Computed values

- (30-31)[1-210] symmetric tilt GB in hcp Hf: r2SCAN minimum Hf-Hf internuclear distance 2.78 angstrom